1. Co [#194], pure shear stress on the (0001) plane in the [2-1-10] direction: DFT (PBEsol) shear stress based on instantaneous area at a shear strain γ of 1.4% 1.58 GPa, shear stress based on instantaneous area at a shear strain γ of 3.5% 3.87 GPa, shear stress based on instantaneous area at a shear strain γ of 7% 7.15 GPa, shear stress based on instantaneous area at a shear strain γ of 10.5% 9.41 GPa
2. reaction [Ge(OH)₆]²⁻ + C₂H₆O₂ ⇌ [Ge(C₂H₄O₂)(OH)₄]²⁻ + 2 H₂O in aqueous solution, ligand, in any protonation state: ethylene glycol: ωB97M-V/SMD//B3LYP-D4 with no outer waters (remark: not checked against measurements, and ωB97M-V/SMD's mean absolute error on binding constants is 9.3 log units) logarithmic equilibrium constant log K at 25 °C 3.7, standard Gibbs free energy change for the reaction at 25 °C -21.2 kJ mol⁻¹
3. initially bare amorphous InGaZnO4, then modified (O replaced by 2 F: 7.7 per nm²), recoil ejection of ZnF from the surface, kick along the outward normal to the group ZnF as a whole with ligands that it shared with its neighbours, which has 1 Zn-O, 3 Zn-F and 1 F-Ga bonds to the surface and whose Zn lies 1.01 Å below the highest atom, 1.16 nm² cell at 0 K: r2SCAN meta-GGA (remark: not checked against measurements; a learned potential made the glass) energy to remove a neutral ZnF fragment to infinity without any relaxation 8.88 eV
4. hydroxylated monoclinic HfO₂ (-111) with terminal and bridging OH densities of 2.3 and 2.3 nm⁻² respectively, reaction O-H* + ZrBr4 → O-ZrBr3* + HBr (first ligand exchange), periodic cell with a 1.31 nm² cross section: r²SCAN+rVV10 (remark: this method missed its lab check on barriers; a barrierless path may exist; a higher saddle may lie on the way; a lower path may exist; other bonds change too; the path ends above the lowest product, and the step's own rise may be far lower) overall energy barrier including desorption (largest rise from any state to a subsequent one) 1.77 eV
5. Ni1 Si2 [#225], freestanding 1.55 nm (111) film, 15 atomic layers thick, terminated on each side by Si 0.78 Å above the next Ni plane before relaxation, current in the [1-21] direction at 300 K: RPBE on rescaled r²SCAN geometries (remark: not checked against measurements) Sharvin conductance per unit area relative to the bulk value 0.886, CRTA conductivity divided by the bulk value at identical τ 0.788
6. reaction SiH3N(CH3)2* → N(CH3)2* + SiH3* on Si-terminated IrSi(011) (axes b < a < c) precovered with 2.5 CH2CHCH2 per nm², simulation cell of 1.57 nm² in the surface plane: harmonic transition-state theory on RPBE//rev-vdW-DF2 (remark: the layer rearranges into a higher form than its reference, and a lower one may exist; the path may rise further; any barrier to entering the layer is left out; only an estimate, as no saddle converged; may be too fast, as any rise to the separated fragments isn't counted) log10 of the reactive sticking probability at 300 °C, assuming no blocking by the layer -21.0
7. bare Si0.5Ge0.5(100), with buckled dimers (p(2×2)), Cl atom (bonded to Mo) of intact adsorbed MoO2Cl2, coverage 0.82 per nm²: r²SCAN+rVV10 (remark: one random arrangement of the alloy; at best metastable, as a reacted form is lower) chlorine–molybdenum bond length 2.29 angstrom, height above the topmost non-hydrogen atom of the adsorbate-free surface 3.6 angstrom
8. GaAs (110) surface, bare before adsorption, with 4.4 × 10¹⁴ H atoms/cm² adsorbed, removal of one surface atom as AsH3(g), lateral cell area of 1.35 nm²: RPBE//r²SCAN+rVV10 (remark: not checked against measurements; an upper bound) lowest-energy removal cost among the sites examined, any ligands taken off the surface 1.38 eV
9. a-In–Ga–Zn–O with cation ratio In:Ga:Zn = 10:1:1, O atom (of a hydroxyl; neighbours Zn at 2.00 Å (which has 5 O), In at 2.24 Å (6 O), In at 2.32 Å (6 O); H at 0.990 Å; 0.99 Å from the defect) at interstitial H (charge +1; as a hydroxyl; nearest metals Zn at 2.5 Å, In at 2.8 Å, In at 2.9 Å, In at 3.0 Å and In at 3.0 Å): r²SCAN with half a core hole (remark: such values missed their lab check; a learned potential made the glass; the structure isn't a minimum in HSE06; includes a lasting rearrangement of the glass) O K-edge absorption onset shift relative to the same atom without the defect 2.27 eV, O K-edge XAS centroid shift vs. the same atom in the defect-free structure 1.64 eV
10. In1 P1 [#216], Mn_In at the P core of the 30° Shockley partial dislocation, Burgers vector 1/6⟨112⟩, line along ⟨110⟩, glide plane (111), core structure: glide set, with its core atoms paired along the line, one defect per 16.7 Å of line: r2SCAN meta-GGA nearest-neighbour distance of Mn in the bulk, charge state -1 2.46 angstrom, Löwdin atomic charge on Mn in the bulk (q = -1) 1.09 e, Hirshfeld moment on the Mn atom in the bulk crystal (q = -1) 4.35 Bohr magnetons
11. cubic Y2O3 [Ia-3], Zn migration by the vacancy mechanism, path: the lowest for long-range travel, on Y's site, paired with a vacancy of Y, charge -4: r2SCAN meta-GGA (remark: the pair may not be bound; a rival form or path lies close; not checked against measurements) lowest principal component of the activation elastic dipole tensor, transition state minus the orientation average of the ground state (positive if the crystal expands) -13.9 eV, middle principal value of the elastic dipole difference between the transition state and the orientational average of the ground state, positive for expansion -9.6 eV, maximum eigenvalue of the elastic dipole difference P_saddle − ⟨Pgs⟩, with ⟨ ⟩ the average over orientations (positive = expansive) 2.6 eV
12. (101) surface of α-cristobalite SiO₂ with 4.9 Q³ silanols/nm², band of the umbrella of CH3 bonded to Al (3 modes per cell) at the reacting site after the step O-SiMe3* + [AlMe2(OiPr)]2 → O-Al2Me3(OiPr)2* + SiMe4 (earlier: SiMe3(NMe2) binds at O-H and loses NMe2 as HNMe2), lateral cell size 1.6 nm²: rev-vdW-DF2 (remark: not checked against measurements; the product may have lower forms) IR intensity per cell with the field normal to the surface 53 km/mol
13. cubic TaC, Be replacing Ta (Be_Ta): DFT (PBEsol) (remark: not checked against measurements) V_rel -3.1 Å3, rate of change of formation energy with (001) in-plane biaxial tensile strain 111 meV/%, ∂E_form/∂ε for [100] uniaxial loading with free lateral relaxation, tensile strain positive 48 meV/%
14. Al1 Mo3 [#223], bound C–vacancy pair, with the vacancy on the Al site,, C uptake from CH₄ with H₂ evolution, at a site bordered by 6 Mo, counting the cost of creating the vacancy by moving one Al to its elemental phase: r2SCAN meta-GGA (remark: not checked against measurements) E_sol (no ZPE) 5.78 eV, ZPE-corrected solution energy 5.16 eV
15. R3m γ-InSe with 2% As_Se (As concentration 3.4×10²⁰ cm⁻³), bulk, neutral dopants in a periodic supercell, site with 3 In neighbors below the layer midplane (along z), pristine r2SCAN+rVV10 lattice constants, 3m site symmetry, SOC neglected: r²SCAN on r²SCAN+rVV10 geometries (remark: not checked against measurements; another form is close in energy, and other methods may prefer it) folding-corrected band slope dE/dk at the Fermi surface relative to the undoped band's 0.99, Fermi-surface spectral weight of the unfolded band 72 %, proportion of the band's wavefunction weight on As sites at E = EF 10 %, replaced-atom character of the undoped band at the Fermi surface 1.4 %
16. O vacancy with added N near the interface of HfO2/SiO2 on Si0.75Ge0.25(001) strained to Si, in amorphous SiO₂ on top of Si₀.₇₅Ge₀.₂₅(001), 0.1 Å away from their boundary, interface 1: TASK (remark: one site in one model; the same calculation in HSE06 missed its lab check) thermodynamic charge transition level ε(0/-1) referenced to the Si₀.₇₅Ge₀.₂₅ valence band maximum 0.08 eV
17. Al1 Sc1 [#221], Hf replacing Al (Hf_Al): r2SCAN meta-GGA (remark: not checked against measurements) dissolution energy of Hf with elemental bulk Hf and Al as reference states 0.85 eV
18. rearranged amorphous Al₂O₃ with OH, then modified by replacing OH with Cl (5.4 per nm²), recoil ejection of AlCl from the surface, kick along the outward normal to the group fragment of 1 Al and 1 Cl as a whole with ligands that it shared with its neighbours, which has 3 Al-O and 1 Cl-Al bonds to the surface and whose Al lies 3.80 Å below the highest atom, 1.11 nm² cell at 0 K, one trajectory after a recoil of 28.84 eV: r²SCAN molecular dynamics (remark: a learned potential made the glass) force pulling the fragment of 1 Al and 1 Cl back (at 47.98 fs) 2.02 eV/Å, force pulling the fragment of 1 Al and 1 Cl back (at 56.17 fs) 1.70 eV/Å, force pulling the fragment of 1 Al and 1 Cl back (at 64.92 fs) 1.14 eV/Å, force pulling the fragment of 1 Al and 1 Cl back (at 73.92 fs) 0.72 eV/Å, force pulling the fragment of 1 Al and 1 Cl back (at 84.36 fs) 0.46 eV/Å, force pulling the fragment of 1 Al and 1 Cl back (at 94.08 fs) 0.33 eV/Å
19. an NbOI2-type monolayer of TiOF2, relaxed from a polar start: DFT-LDA (remark: the same calculation in r2SCAN+rVV10 missed its lab check; the polar form is unstable; another form is lower than the polar one) metal polar displacement along the M–O chain axis 0.154 angstrom
20. the aqueous cleavage of the Ge-Si bond of GeH2F-SiH3 (a cluster model of SiGe) by OH⁻, 3 further explicit waters, etchant at 1 mol/L, associative path: PBE0-D3(BJ)/SMD//B3LYP-D4 (remark: this method missed its lab check) Gibbs free energy of the reactant complex relative to the separated reactants at 25 °C 31.4 kJ mol⁻¹, Gibbs energy change from the separated reactants to the first intermediate (adduct) at 25 °C -3.1 kJ mol⁻¹, ΔG(IM2) relative to isolated reactants (bond cleaved, new group on central atom, T = 25 °C) 76.1 kJ mol⁻¹, ΔG(INT3) vs. separated reactants (bond broken, new group on the center, 25 °C) 82.2 kJ mol⁻¹, relative Gibbs energy of TS4 (hydrogen transfer, 25 °C, separated reactants taken as zero) 85.5 kJ mol⁻¹, ΔGPC relative to isolated reactants (T = 25 °C) -9.4 kJ mol⁻¹
21. (110) surface of tungsten carrying 0.9 Cl per nm² on the terrace, etch step *WCl2 + *Cl → WCl3(g) (the W is an adatom, and takes Cl from the terrace), lateral cell area of 1.13 nm²: RPBE//r²SCAN+rVV10 (remark: not checked against measurements; a higher saddle may lie on the way; the open-shell product is less sure) overall barrier including desorption (largest rise from any state to a later one) 4.82 eV
22. Mo1 S2, Mo primary knock-on atom (PKA), 2H, 6-fold S-coordinated, 150 atoms at 0 K, r2SCAN+rVV10 cell, knock-on direction ~3° off [10-10], 65° off a bond direction, 1.4 Å miss distance to the Mo atom 2.8 Å downstream: r²SCAN molecular dynamics maximum displacement of the primary knock-on atom after a recoil of 29.7 eV 2.68 angstrom, maximum displacement of the primary knock-on atom after a recoil of 35.7 eV 2.95 angstrom, maximum displacement of the primary knock-on atom after a recoil of 42.8 eV 3.61 angstrom, maximum displacement of the primary knock-on atom after a recoil of 46.9 eV 3.80 angstrom, maximum displacement of the primary knock-on atom after a recoil of 51.4 eV 4.94 angstrom
23. a 5-atom Mo cluster on bare IrO2(110), lowest form found, unreacted with the surface: DFT (PBEsol) (remark: the same calculation in r2SCAN+rVV10 missed its lab check; may include a change of the surface itself; rests on an intact structure that is metastable against reacting with the surface; the thin slab distorts) cluster binding energy per atom vs. separated adatoms on the surface (positive = bound) 0.59 eV, detachment energy of one atom to an isolated adatom 0.54 eV
24. a-In–Ga–Zn–O with cation ratio In:Ga:Zn = 3:1:1, In atom (bonded to 6 O; 3.74 Å from the defect) at an O vacancy (charge +2; the missing O was bonded to 2 In, 1 Ga and 1 Zn; nearest metals Zn at 2.3 Å, In at 2.5 Å, In at 2.7 Å, Ga at 2.9 Å and In at 3.1 Å): r2SCAN meta-GGA (remark: such values missed their lab check, which had only other elements; a learned potential made the glass) QCC C_Q for In-115 242 MHz, asymmetry parameter η of the electric field gradient tensor 0.16
25. Sn6 cluster on Rh(111), lowest-energy structure found, unreacted with the surface: RPBE (remark: the same calculation in r2SCAN+rVV10 missed its lab check; a larger cell may hold a lower, longer shape; the program warned about an electronic state) cluster binding energy per atom vs. separated adatoms on the surface (positive = bound) 0.02 eV, detachment energy of one atom to an isolated adatom -0.08 eV, binding energy per atom relative to free atoms (positive = bound) 4.09 eV, ΔE of fission into supported clusters of size 4 and 2 -0.15 eV, ΔE of fission into supported clusters of size 3 and 3 -0.15 eV
26. gaseous BMe2(hfac), name: (hexafluoroacetylacetonato)dimethylborane: ωB97X-D3(BJ) Hirshfeld charge on B 0.15 e, Hirshfeld group charge of each methyl ligand -0.11 e, Hirshfeld charge on the hfac ligand 0.05 e
27. bare tetragonal W2N(001), of the β-Mo2N type, etch step *NH + HF(g) → F (on 1 W) + *NH-H (HF splitting its H-F bond; once the site has reacted with 1 HF), lateral cell area of 1.46 nm²: r²SCAN+rVV10 (remark: not checked against measurements; a higher saddle may lie on the way; the saddle covers only a later part of the step; the surface is metastable, as it has a lower form) activation energy Ea, referenced to the adsorbed state 0.31 eV, energy of the TS referenced to the separated reactants -0.73 eV
28. amorphous-phase ZrF₄, reaction Zr* + F* + HI(g) → ZrI* + HF(g) at a top Zr atom (originally bonded to 6 F), lateral cell area of 1.39 nm²: ωB97M-V//r²SCAN+rVV10 (remark: not checked against measurements; one site of one small amorphous model) reaction energy of the ligand's uptake 0.44 eV
29. a-In–Ga–Zn–O with cation ratio In:Ga:Zn = 1:2:1, O atom (neighbours Zn at 1.94 Å (which has 4 O), Ga at 1.99 Å (4 O), In at 2.10 Å (4 O), Zn at 2.11 Å (5 O); 2.41 Å from the defect) at an O vacancy (charge +2; the missing O was bonded to 1 In, 1 Ga and 1 Zn; nearest metals Zn at 2.5 Å, In at 2.8 Å, Ga at 2.9 Å, Ga at 3.2 Å and Zn at 3.3 Å): LAK with a full core hole on r²SCAN geometries (remark: such values missed their lab check; a learned potential made the glass) O K-edge absorption onset shift relative to the same atom without the defect -0.27 eV, O K-edge XAS centroid shift vs. the same atom in the defect-free structure -0.19 eV
30. isolated Al adatom at the A step of stepped Mg(0001) (square microfacet): transition-state theory on PBEsol with r²SCAN+rVV10's prefactor (remark: the same calculation in r2SCAN+rVV10 missed its lab check on barriers; the adatom is metastable, as it's lower once it enters or rearranges the surface; only a scale, as the barrier is under 3 kT) k_terrace per path for hopping (T = 25 °C) 2.7e+11 s⁻¹, k_terrace per path for hopping (T = 100 °C) 4.2e+11 s⁻¹, k_terrace per path for hopping (T = 250 °C) 7e+11 s⁻¹, k_terrace per path for hopping (T = 400 °C) 9.3e+11 s⁻¹
31. AlN(10-10) passivated with one OH group on every outermost Al and one H atom on every outermost N, band of the Al-O stretch of OH bonded to Al (mixed with the bend of OH bonded to Al; 3 modes per cell) at the reacting site before the step O-H* + SiMe3(NMe2) → O-SiMe3* + HNMe2, lateral cell size 0.9 nm²: DFT (PBEsol) mean length of the bonds involved in the stretch 1.749 angstrom
32. amorphous In-Ga-Zn oxide (In:Ga:Zn = 1:3:2), O atom (bonded to 1 In and 3 Zn; to 1 In and 2 Zn without the defect; 3.14 Å from the defect) at an O vacancy (charge 0; the missing O was bonded to 2 In and 2 Zn; nearest metals Zn at 1.4 Å, In at 1.8 Å, Zn at 2.3 Å, In at 3.1 Å and Zn at 3.2 Å): LAK on r²SCAN geometries (remark: such values missed their lab check; a learned potential made the glass) electric quadrupole coupling constant C_Q of the O-17 nucleus -3.01 MHz